Simulation summary

trigonal F2Fe4O7Rb4 (P321) | DFT (r2SCAN) | ρ 3.61 g cm⁻³ | ΔE vs. competing phases 36 meV/atom | atomization energy per atom 4.52 eV/atom
Fe3GaO6 (Pna21) | r2SCAN+U | calculated band gap 2.22 eV
orthorhombic AsCs2FeO5 (C2221) | r2SCAN+U | volume 22.6 Å^3/atom
tetragonal InPt2U2 (P4/mbm) | DFT (r2SCAN) | magnetic moment 0.00 Bohr magnetons per atom